* CH3OH adsorbed on Mo(321) precovered with 1.2 PhEt per nm², 1.67 nm² cell, PhEt: ethylbenzene: rev-vdW-DF2 d_min(O–Mo), adsorbate O to surface Mo 2.27 Å, C-H bond length of the adsorbed species 1.10 Å, C-O bond length of the adsorbed species 1.45 Å, O-H bond length of the adsorbed species 1.00 Å